Calculated properties

r²SCAN+SOC gives substitutional antimony on the tellurium site (Sb_Te) (site 1 of 6) in Sn₃Ge₅Se₂Te₆ [Cm] (1 out of 18) (remark: doubtful: it includes the strain energy of another functional's geometry) a ΔE_sub of 0.68 eV. r2SCAN predicts that substitutional cadmium on the copper site (Cd_Cu) (site 1 of 2) in SnNiCu₂O₄ [P2/m] (1 out of 8) has a unit cell dimension a of 5.353 Å, a unit-cell parameter b of 3.158 Å, a cell length c of 6.116 Å, an average distance from the dopant site to its 2 nearest neighbors of 2.085 Å and a relative change in volume per atom of 2.149 %. HSE06 predicts that MgAg2GeSe4 [C2] has a theoretical band gap of 1.60 eV. PET-OMat-S (machine-learned potential) predicts that AlPtTa [F4̄3m] has a longitudinal sound speed in the polycrystalline material of 4.615 km s⁻¹, a shear sound speed (polycrystalline) of 2.384 km s⁻¹ and a Debye temperature from elastic wave velocities of 300.0 K. LDA predicts that the (100) facet of La₆CN₂ [P1̄] (10.7 Å slab) (remark: doubtful: it includes the strain energy of another functional's geometry) has a surface energy γ of 0.93 J/m². PBEsol gives the (110) facet of half-Heusler RuVSb [F4̄3m] (6.3 Å slab) a surface energy γ of 1.95 J/m². SOGGA predicts that AlRu₂Sc₃ [P4/mmm] (remark: doubtful: it includes the strain energy of another functional's geometry) has a ΔH_f of -0.52 eV atom⁻¹. HSE06 predicts that a (101) film of Ca3W2N6 (about 8 Å thick (on the ordered crystal's own axes)) has a theoretical band gap of 1.76 eV. HSE06 predicts that the (110) surface of LiPdH [P4/mmm] (21.4 Å film) has an average DOS within approximately ±0.2 eV of the Fermi level of 0.109 states/eV per atom. optPBE-vdW gives the (001) facet of marcasite-type RuN₂ (6.7 Å slab) a vacuum work function of 4.31 eV. PBEsol gives the (100) facet of SnVO₄ [I4₁md] (9.8 Å slab) an average DOS within approximately ±0.2 eV of the Fermi level of 0.300 states/eV per atom, a spin polarization around the Fermi energy of 59.57 % and a largest local spin magnetic moment μ_spin of 1.075 μB. PET-OMAD-S (machine-learned potential) gives substitutional bismuth on the vanadium site (Bi_V) in L12 Co₃V (1 out of 8) a ΔE_sub of 2.92 eV. BEEF-vdW predicts that the neutral selenium vacancy (Vac_Se) (site 2 of 4) in Pt₂VMoSe₈ [P2] (supercell of 24 atoms) has a net spin magnetization integrated over the cell of 0.005 μB and a largest local spin magnetic moment μ_spin of 0.500 μB. PET-OMAD-S (machine-learned potential) predicts that Zr2Sb [I4/mmm] has a V/N of 21.9 Å³/atom. LDA gives the (100) surface of Ti6CN3 [P21/m] (8.0 Å film) (remark: doubtful: it includes the strain energy of another functional's geometry) a surface energy γ of 2.87 J/m². rev-vdW-DF2 gives the (100) facet of WV [P4/nmm] (9.2 Å slab) an average DOS within approximately ±0.2 eV of the Fermi level of 1.093 states/eV per atom.